DFT results

1. cubic Cs₂NaRhF₆ (Fm3̄m): DFT-LDA mean electron mass 1.74 electron masses
2. monoclinic SnPtS₂Se₂ (Pm): rev-vdW-DF2 mean electron mass 0.52 electron masses
3. hexagonal CaCdPH (P6₃mc), biaxial ε∥ = +2%, (0001) plane: r²SCAN mean electron mass 0.48 electron masses
4. rhombohedral InAlSb₂ (R3m): mBJ mean electron mass 0.08 electron masses
5. CO2 (R-3c), at 1 GPa: DFT-LDA mean electron mass 0.73 electron masses
6. orthorhombic Zn₃SeTe₂ (C222): HLE17 mean electron mass 0.09 electron masses
7. PbGeTeO6 (P-6c2), on the lattice of BaGeTeO6: mBJ mean electron mass 0.47 electron masses
8. Cd4In2AsPN8 (Pm), on the lattice of Zn4In2AsPN8: GGA-PBEsol mean electron mass 0.19 electron masses
9. α-cristobalite GeO2 (P41212), -1.6% uniaxial strain along [110]: r²SCAN mean electron mass 0.44 electron masses
10. orthorhombic Ta₃V₃N₁₀ (Amm2), biaxial ε∥ = -0.5%, (001) plane: GGA-PBEsol mean electron mass 0.46 electron masses
11. LaBiAl2O6 (P-3m1): r²SCAN mean electron mass 0.48 electron masses
12. rhombohedral CdAt₂ (R3̄m): r²SCAN+rVV10 mean electron mass 0.14 electron masses
13. rhombohedral CaMgPH (R3̄m), (0001) biaxial strain, ε∥ = +2%, ε⊥ = 0: TPSS mean electron mass 0.50 electron masses
14. rhombohedral Na₂HgMnCl₆ (R3): r²SCAN mean electron mass 0.55 electron masses
15. monoclinic Ga₄Al₃InAs₆Sb₂ (Cm), uniaxial strain ε = -1.2% along [100]: HSE mean electron mass 0.10 electron masses
16. orthorhombic Mg₂Zn₂SSe₂Te (Amm2): MS2 mean electron mass 0.20 electron masses
17. β-Al2TiO5 (Cmcm): GGA-PBEsol mean electron mass 2.44 electron masses
18. triclinic AlGaP₂Te₄Se₄ (P1), +1% strain along [100], no Poisson relaxation: TASK mean electron mass 0.73 electron masses
19. CaIrO3-type Al2O3 (Cmcm), at 4.5 GPa: r²SCAN mean electron mass 0.38 electron masses
20. C6H8N2O2 (P21/c): HSE06+D3(BJ) mean electron mass 2.55 electron masses
21. phenanthrene (C₁₄H₁₀), at a pressure of 3 GPa: rVV10 (remark: doubtful: the cell isn't fully relaxed) mean electron mass 1.81 electron masses
22. orthorhombic PbZn₂O₃ (Immm): HSEsol mean electron mass 0.81 electron masses
23. monoclinic SnSi₄O₉ (C2), at a pressure of 1.5 GPa: MGGAC (remark: doubtful) mean electron mass 1.35 electron masses
24. triclinic C₂₈F₁₄S₂ (P1̄): DFT-LDA (remark: doubtful) mean electron mass 6.61 electron masses
25. rhombohedral MgZnPbTiO₆ (R3), constrained to the MgZnPbMnO₆ lattice: GGA-PBEsol mean electron mass 0.46 electron masses
26. triclinic C₂₈H₁₂F₄N₄O₂S₂ (P1̄), at a pressure of 1 GPa: r²SCAN+D3(BJ) (remark: doubtful: two programs disagree under rVV10) mean electron mass 1.57 electron masses
27. AlO (Imm2): GGA-PBEsol (remark: doubtful) mean electron mass 0.57 electron masses
28. triclinic C₄H₅BrN₂O (P1̄), biaxial ε∥ = -1%, (001) plane: rVV10 (remark: doubtful) mean electron mass 3.60 electron masses
29. tetragonal LaNbO₄ (lanthanum orthoniobate) (I4₁/amd), constrained to the LuNbO₄ lattice: SCAN mean electron mass 1.01 electron masses
30. CsHgNO3Cl2 (P63/mmc), +1% biaxial strain in the (10-10) plane, other dimensions held: r²SCAN mean electron mass 1.08 electron masses
31. CdS (R3m), -3% uniaxial strain along [1-100]: GGA-PBEsol mean electron mass 0.12 electron masses [observed: unstrained CdS (P63mc): electron mass 0.2 m_e (300 K)]
32. BeZnSe2 (Pmc21): rSCAN mean electron mass 0.19 electron masses